DFT results

* aqueous conversion of [Cu(NH3)(H2O)4]²⁺ (square pyramidal, doublet) to [Cu(NH3)(H2O)3]²⁺ (square planar, doublet), atom balance closed with H2O(liq): PBE0-D3(BJ)/SMD//B3LYP-D4 with no outer waters (remark: not checked against measurements) ΔG⦵ at 25 °C 15.3 kJ mol⁻¹
* aqueous conversion of [Cu(CH5N)(H2O)3]⁺ (roughly seesaw, singlet, ligand bound by 1 amine N) to [Cu(CH5N)(H2O)2]⁺ (T-shaped, singlet, ligand bound by 1 amine N), balanced by liquid water; ligand, in any protonation state: methylamine: LC-ωPBE-D3(BJ)/SMD//B3LYP-D4 with no outer waters (remark: not checked against measurements) ΔG⦵ at 25 °C -11.6 kJ mol⁻¹
* the aqueous conversion of [Hf(C10H12N2O8)(H2O)2] (dodecahedral, singlet, ligand bound by 2 amine N and 4 carboxyl O) to [Hf(C10H12N2O8)(H2O)] (pentagonal bipyramidal, singlet, ligand bound by 2 amine N and 4 carboxyl O), balanced by liquid water; ligand, in any protonation state: ethylenediaminetetraacetate: PBE0-D3(BJ)/SMD//B3LYP-D4 with no outer waters (remark: not checked against measurements) ΔG⦵ at 25 °C 10.7 kJ mol⁻¹
* the aqueous conversion of [Pb(NH3)3(H2O)2]²⁺ (roughly square pyramidal, singlet) to [Pb(NH3)3(H2O)]²⁺ (seesaw, singlet), balanced by liquid water: LC-ωPBE-D3(BJ)/SMD//B3LYP-D4 with no outer waters (remark: not checked against measurements) ΔG⦵ at 25 °C -7.2 kJ mol⁻¹
* aqueous conversion of [Cu(P2O7)(H2O)4]²⁻ (octahedral, doublet, ligand bound by 2 phosphoryl O) to [Cu(P2O7)(H2O)3]²⁻ (square pyramidal, doublet, ligand bound by 2 phosphoryl O), balanced by liquid water; ligand, in any protonation state: pyrophosphate: ωB97M-V/SMD//B3LYP-D4 with no outer waters (remark: not checked against measurements) ΔG⦵ at 25 °C 20.8 kJ mol⁻¹
* aqueous conversion of [CoCl(H2O)5]⁺ (octahedral, quartet) to [CoCl(H2O)4]⁺ (trigonal bipyramidal, quartet), atom balance closed with H2O(liq): ωB97M-V/SMD//B3LYP-D4 with no outer waters (remark: not checked against measurements) ΔG⦵ at 25 °C 13.5 kJ mol⁻¹
* aqueous conversion of [Al(C4H3O6)(H2O)3] (octahedral, singlet, ligand bound by 1 alcohol O and 2 carboxyl O, protonated at alcohol O) to [Al(C4H4O6)(OH)(H2O)3] (octahedral, singlet, ligand bound by 1 alcohol O and 1 carboxyl O, protonated at alcohol O and carboxyl O), balanced by liquid water; ligand, in any protonation state: L-tartrate: r2SCAN-D4/SMD//B3LYP-D4 with no outer waters (remark: not checked against measurements) ΔG⦵ at 25 °C 18.6 kJ mol⁻¹
* aqueous conversion of [Bi(NH3)3(H2O)3]³⁺ (roughly octahedral, singlet) to [Bi(NH3)3(H2O)2]³⁺ (square pyramidal, singlet), atom balance closed with H2O(liq): PBE0-D3(BJ)/SMD//B3LYP-D4 with no outer waters (remark: not checked against measurements) ΔG⦵ at 25 °C 3.6 kJ mol⁻¹
* aqueous conversion of [MoO3(C6H4NO2)(H2O)]⁻ (distorted octahedral, singlet, ligand bound by 1 carboxyl O and 1 ring N) to [MoO3(C6H4NO2)]⁻ (trigonal bipyramidal, singlet, ligand bound by 1 carboxyl O and 1 ring N), balanced by liquid water; ligand, in any protonation state: picolinate: LC-ωPBE-D3(BJ)/SMD//B3LYP-D4 with no outer waters (remark: not checked against measurements) ΔG⦵ at 25 °C -7.1 kJ mol⁻¹
* aqueous conversion of [Ti(C5H7O2)(OH)(H2O)3]²⁺ (octahedral, singlet, ligand bound by 2 carbonyl O) to [Ti(C5H7O2)(OH)(H2O)4]²⁺ (pentagonal bipyramidal, singlet, ligand bound by 2 carbonyl O), balanced by liquid water; ligand, in any protonation state: acetylacetonate: ωB97M-V/SMD//B3LYP-D4 with no outer waters (remark: not checked against measurements) ΔG⦵ at 25 °C 26.8 kJ mol⁻¹
* aqueous conversion of [Mn(OH)3(H2O)3] (octahedral, quintet) to [Mn(OH)3(H2O)2] (square pyramidal, quintet), atom balance closed with H2O(liq): ωB97M-V/SMD//B3LYP-D4 with no outer waters (remark: not checked against measurements) ΔG⦵ at 25 °C -0.7 kJ mol⁻¹
* aqueous conversion of [In(C2H3N3)(H2O)5]³⁺ (octahedral, singlet, ligand bound by 1 ring N, protonated at ring N) to [In(C2H3N3)(H2O)6]³⁺ (pentagonal bipyramidal, singlet, ligand bound by 1 ring N, protonated at ring N), balanced by liquid water; ligand, in any protonation state: 1,2,3-triazole: ωB97M-V/SMD//B3LYP-D4 with 12 explicit outer waters and a learned potential's vibrations (remark: not checked against measurements; unsure by about 10 kJ/mol) ΔG⦵ at 25 °C 36.0 kJ mol⁻¹
* aqueous conversion of [LaF3(OH)(H2O)3]⁻ (distorted capped trigonal prismatic, singlet) to [LaF3(OH)(H2O)]⁻ (trigonal bipyramidal, singlet), atom balance closed with H2O(liq): ωB97M-V/SMD//B3LYP-D4 with no outer waters (remark: not checked against measurements) ΔG⦵ at 25 °C -17.2 kJ mol⁻¹
* the aqueous conversion of [Ni(H2P2O7)(H2O)5] (octahedral, triplet, ligand bound by 1 phosphoryl O, protonated at phosphoryl O ×2) to [Ni(H2P2O7)(H2O)4] (octahedral, triplet, ligand bound by 2 phosphoryl O, protonated at phosphoryl O ×2), balanced by liquid water; ligand, in any protonation state: pyrophosphate: LC-ωPBE-D3(BJ)/SMD//B3LYP-D4 with no outer waters (remark: not checked against measurements) ΔG⦵ at 25 °C -10.6 kJ mol⁻¹
* aqueous conversion of [Co(HO2)(O2)(H2O)4] (octahedral, quintet, ligand bound by 2 O, protonated at O) to [Co(HO2)(O2)(H2O)3] (octahedral, singlet, ligand bound by 3 O, protonated at O), balanced by liquid water; ligand, in any protonation state: peroxide: LC-ωPBE-D3(BJ)/SMD//B3LYP-D4 with no outer waters (remark: not checked against measurements; a ligand is largely a radical, so the oxidation state is only formal) ΔG⦵ at 25 °C 55.3 kJ mol⁻¹
* the aqueous conversion of [Co(C6H4O2)2]²⁻ (distorted tetrahedral, quartet, ligand bound by 4 phenolic O) to [Co(C6H4O2)(C6H5O2)(OH)]²⁻ (tetrahedral, quartet, ligand bound by 3 phenolic O, protonated at phenolic O), balanced by liquid water; ligand, in any protonation state: catecholate: r2SCAN-D4/SMD//B3LYP-D4 with no outer waters (remark: not checked against measurements) ΔG⦵ at 25 °C 19.3 kJ mol⁻¹
* aqueous conversion of [Ge(C6H4O2)2(H2O)2] (octahedral, singlet, ligand bound by 4 phenolic O) to [Ge(C6H4O2)(C6H5O2)(OH)(H2O)] (trigonal bipyramidal, singlet, ligand bound by 3 phenolic O, protonated at phenolic O), balanced by liquid water; ligand, in any protonation state: catecholate: ωB97M-V/SMD//B3LYP-D4 with no outer waters (remark: not checked against measurements) ΔG⦵ at 25 °C 11.7 kJ mol⁻¹
* aqueous conversion of [Hg(NH3)(H2O)5]²⁺ (distorted octahedral, singlet) to [Hg(NH3)(H2O)]²⁺ (linear, singlet), atom balance closed with H2O(liq): PBE0-D3(BJ)/SMD//B3LYP-D4 with no outer waters (remark: not checked against measurements) ΔG⦵ at 25 °C 4.0 kJ mol⁻¹
* aqueous conversion of [Ca(SO4)(H2O)5] (distorted pentagonal bipyramidal, singlet, ligand bound by 2 sulfuryl O) to [Ca(SO4)(H2O)6] (capped trigonal prismatic, singlet, ligand bound by 1 sulfuryl O), balanced by liquid water; ligand, in any protonation state: sulfate: LC-ωPBE-D3(BJ)/SMD//B3LYP-D4 with no outer waters (remark: not checked against measurements) ΔG⦵ at 25 °C 10.5 kJ mol⁻¹
* aqueous conversion of [Cu(CH3S)(H2O)2] (distorted T-shaped, singlet, ligand bound by 1 thiol S) to [Cu(CH3S)(H2O)] (linear, singlet, ligand bound by 1 thiol S), balanced by liquid water; ligand, in any protonation state: methanethiolate: r2SCAN-D4/SMD//B3LYP-D4 with no outer waters (remark: not checked against measurements) ΔG⦵ at 25 °C -3.7 kJ mol⁻¹
* the aqueous conversion of [Ru(C2HO4)(H2O)5]²⁺ (octahedral, doublet, ligand bound by 1 carboxyl O, protonated at carboxyl O) to [Ru(C2HO4)(H2O)4]²⁺ (octahedral, doublet, ligand bound by 2 carboxyl O, protonated at carboxyl O), balanced by liquid water; ligand, in any protonation state: oxalate: ωB97M-V/SMD//B3LYP-D4 with no outer waters (remark: not checked against measurements) ΔG⦵ at 25 °C -1.3 kJ mol⁻¹
* aqueous conversion of [TaO(OH)4(H2O)]⁻ (distorted octahedral, singlet) to [Ta(OH)6]⁻ (octahedral, singlet), atom balance closed with H2O(liq): LC-ωPBE-D3(BJ)/SMD//B3LYP-D4 with no outer waters (remark: not checked against measurements) ΔG⦵ at 25 °C -3.8 kJ mol⁻¹
* the aqueous conversion of [TiO(C3H4O4)(H2O)4]²⁺ (distorted octahedral, singlet, ligand bound by 1 carboxyl O, protonated at carboxyl O ×2) to [Ti(C3H3O4)(OH)(H2O)3]²⁺ (octahedral, singlet, ligand bound by 2 carboxyl O, protonated at carboxyl O), balanced by liquid water; ligand, in any protonation state: malonate: ωB97M-V/SMD//B3LYP-D4 with no outer waters (remark: not checked against measurements) ΔG⦵ at 25 °C 9.6 kJ mol⁻¹
* aqueous conversion of [In(HPO4)(H2O)5]⁺ (octahedral, singlet, ligand bound by 1 phosphoryl O, protonated at phosphoryl O) to [In(HPO4)(H2O)6]⁺ (pentagonal bipyramidal, singlet, ligand bound by 1 phosphoryl O, protonated at phosphoryl O), balanced by liquid water; ligand, in any protonation state: phosphate: LC-ωPBE-D3(BJ)/SMD//B3LYP-D4 with no outer waters (remark: not checked against measurements) ΔG⦵ at 25 °C 29.9 kJ mol⁻¹
* aqueous conversion of [Cu(C2H6O7P2)(H2O)3] (square pyramidal, doublet, ligand bound by 2 phosphoryl O, protonated at alcohol O and phosphoryl O ×2) to [Cu(C2H6O7P2)(H2O)4] (octahedral, doublet, ligand bound by 2 phosphoryl O, protonated at alcohol O and phosphoryl O ×2), balanced by liquid water; ligand, in any protonation state: 1-hydroxyethane-1,1-diphosphonate: LC-ωPBE-D3(BJ)/SMD//B3LYP-D4 with no outer waters (remark: not checked against measurements) ΔG⦵ at 25 °C 13.4 kJ mol⁻¹
* the aqueous conversion of [Pt(C6H5N3)(OH)(H2O)2]⁺ (square planar, singlet, ligand bound by 1 ring N, protonated at ring N) to [Pt(C6H4N3)(H2O)3]⁺ (square planar, singlet, ligand bound by 1 ring N), balanced by liquid water; ligand, in any protonation state: benzotriazole: PBE0-D3(BJ)/SMD//B3LYP-D4 with no outer waters (remark: not checked against measurements) ΔG⦵ at 25 °C 11.2 kJ mol⁻¹
* aqueous conversion of [Ce(NO3)(H2O)8]²⁺ (capped square antiprismatic, doublet, ligand bound by 1 O) to [Ce(NO3)(H2O)7]²⁺ (capped square antiprismatic, doublet, ligand bound by 2 O), balanced by liquid water; ligand, in any protonation state: nitrate: r2SCAN-D4/SMD//B3LYP-D4 with no outer waters (remark: not checked against measurements; Ce's f orbital was held fixed, which can move it by several kJ/mol) ΔG⦵ at 25 °C -13.3 kJ mol⁻¹
* aqueous conversion of [Al(C2H6O7P2)(H2O)5]⁺ (octahedral, singlet, ligand bound by 1 phosphoryl O, protonated at alcohol O and phosphoryl O ×2) to [Al(C2H6O7P2)(H2O)4]⁺ (octahedral, singlet, ligand bound by 2 phosphoryl O, protonated at alcohol O and phosphoryl O ×2), balanced by liquid water; ligand, in any protonation state: 1-hydroxyethane-1,1-diphosphonate: PBE0-D3(BJ)/SMD//B3LYP-D4 with no outer waters (remark: not checked against measurements) ΔG⦵ at 25 °C -14.2 kJ mol⁻¹
* aqueous conversion of [Zn(C2H7O7P2)(H2O)4]⁺ (octahedral, singlet, ligand bound by 2 phosphoryl O, protonated at alcohol O and phosphoryl O ×3) to [Zn(C2H7O7P2)(H2O)4]⁺ (octahedral, singlet, ligand bound by 1 alcohol OH and 1 phosphoryl O, protonated at coordinated alcohol O and phosphoryl O ×3), ligand, in any protonation state: 1-hydroxyethane-1,1-diphosphonate: r2SCAN-D4/SMD//B3LYP-D4 with no outer waters (remark: not checked against measurements) ΔG⦵ at 25 °C -0.4 kJ mol⁻¹
* the aqueous conversion of [Zn(SO3)(H2O)5] (octahedral, singlet, ligand bound by 1 O) to [Zn(SO3)(H2O)3] (square pyramidal, singlet, ligand bound by 2 O), balanced by liquid water; ligand, in any protonation state: sulfite: LC-ωPBE-D3(BJ)/SMD//B3LYP-D4 with no outer waters (remark: not checked against measurements) ΔG⦵ at 25 °C -1.0 kJ mol⁻¹
* the aqueous conversion of [PbCl(H2O)3]⁺ (distorted seesaw, singlet) to [PbCl(H2O)2]⁺ (trigonal pyramidal, singlet), balanced by liquid water: PBE0-D3(BJ)/SMD//B3LYP-D4 with no outer waters (remark: not checked against measurements) ΔG⦵ at 25 °C -2.1 kJ mol⁻¹
* aqueous conversion of [Fe(C3H4N2)(H2O)5]²⁺ (octahedral, quintet, ligand bound by 1 ring N, protonated at ring N) to [Fe(C3H4N2)(H2O)6]²⁺ (pentagonal bipyramidal, quintet, ligand bound by 1 ring N, protonated at ring N), balanced by liquid water; ligand, in any protonation state: imidazole: LC-ωPBE-D3(BJ)/SMD//B3LYP-D4 with no outer waters (remark: not checked against measurements) ΔG⦵ at 25 °C 37.2 kJ mol⁻¹